Task: estimate the diffusion Monte Carlo on cohesion (with LDA's fixed nodes, against r²SCAN) result for BeH2 (No. 122).
Answer: diffusion Monte Carlo correction to the cohesive energy -0.12 eV/atom

Task: estimate the diffusion Monte Carlo on cohesion (with LDA's fixed nodes, against r²SCAN) result for Mg2Na2TeO6 (No. 20).
Answer: diffusion Monte Carlo correction to the cohesive energy -0.15 eV/atom